DFT results

With r2SCAN, we obtain for Mg8RuAg2 (space group Immm) an average volume per atom of 19.1 Å³/atom. With r2SCAN, we obtain for SrGaAl₃ (space group #107) an average volume per atom of 21.5 Å³/atom.